a-SiO2 terminated by OH at an areal density of 4.1 nm⁻², band of the O-H stretch of hydrogen-bonded OH bonded to Si (the lower in wavenumber of 2 such; one mode per cell) at the reacting site before the step O-H* + O-Hf(OH)3* → (O)2Hf(OH)2* + H2O (earlier: HfCl4 binds at O-H and loses Cl as HCl, then H2O replaces the grafted group's Cl with OH, releasing HCl (three times)), 1.5 nm² cell; GGA-PBEsol (remark: not checked against measurements; one small patch, and a learned potential made the glass; rough, from few k-points); absolute IR intensity A per cell (E ∥ surface, both directions summed): 1800 km/mol